compound & space group & system & method & result \\
\hline
CuO & F-43m & -2.4% uniaxial strain along [110] & HISS & calculated energy gap 0.00 eV \\
LaRu2Al2 & I4/mmm & on the lattice of LaRu2Ga2 & DFT (PBEsol) & ρ × λ parallel to the c axis 9.260 10⁻¹⁶ Ω m² \\